Calculated properties

Q: What does r2SCAN give for ordered Cd₀.₆Hg₀.₄Se₀.₂Te₀.₈ (space group R3m, rhombohedral) (-0.8% isotropic strain within the (10-10) plane)?
A: The minimum optical phonon frequency ω_min at the Γ point (imaginary modes negative) is 15.84 cm^-1.

Task: estimate the PET-OMat-S (machine-learned potential) result for NbRuIrCo (space group Pmmm) (at 4.5 GPa).
Answer: minimum optical phonon frequency ω_min at the Γ point (imaginary modes negative) 139.2 cm^-1

Task: estimate the r2SCAN result for Sr2TiSnO6 (space group C2/m).
Answer: minimum optical phonon frequency ω_min at the Γ point (imaginary modes negative) 50.54 cm^-1, average high-frequency dielectric constant 4.540 and zero-frequency electronic refractive index (directional average) 2.131

Q: What does PET-OMat-S (machine-learned potential) give for CHfN₂Zr₂ (space group Immm, orthorhombic)?
A: The minimum optical phonon frequency ω_min at the Γ point (imaginary modes negative) is 141.2 cm^-1.

Task: estimate the r2SCAN result for ordered Cd₀.₅Zn₀.₅Te (space group Pmm2, orthorhombic) (under biaxial strain of +2% in the (001) plane, other dimensions fixed).
Answer: minimum optical phonon frequency ω_min at the Γ point (imaginary modes negative) 29.54 cm^-1

Q: What does r2SCAN give for InAl2B2As5 (space group R3m) (+2.25% shear strain between [11-20] and [0001])?
A: The minimum optical phonon frequency ω_min at the Γ point (imaginary modes negative) is 39.72 cm^-1.

Task: estimate the r2SCAN result for Cl₆GeK₂ (space group I4/m, tetragonal).
Answer: minimum optical phonon frequency ω_min at the Γ point (imaginary modes negative) 23.02 cm^-1, average high-frequency dielectric constant 2.827 and zero-frequency electronic refractive index (directional average) 1.681

Task: estimate the HSE06+D3 result for C3IN (space group P21/m) (at 6 GPa).
Answer: minimum optical phonon frequency ω_min at the Γ point (imaginary modes negative) 60.00 cm^-1